DFT results

According to PBEsol, Rh(111)-supported Sb2 cluster (lowest-energy 2D structure, lying flat) has a minimum Sb–Sb distance within the cluster of 3.40 Å, a min. distance to a surface rhodium atom of 2.55 Å, a Bader charge transfer from the cluster to the support (positive when the cluster loses electrons) of 0.88 e, a net spin magnetisation of the cluster by Hirshfeld partitioning of 0.0 μB and an E$_{adh}$, frozen free-cluster reference (positive = bound) of 8.67 eV. According to r2SCAN+rVV10, Sb_2 on O-terminated TiN(111), O filling every site of the next N layer (lowest-energy 2D structure, lying flat) (remark: an idealized termination) has a minimum Sb–Sb distance within the cluster of 2.68 Å, a min. distance to a surface oxygen atom of 2.05 Å, a Bader charge transfer from the cluster to the support (positive when the cluster loses electrons) of 1.28 e, a net spin magnetisation of the cluster by Hirshfeld partitioning of 0.0 μB and an E$_{adh}$, frozen free-cluster reference (positive = bound) of 0.78 eV.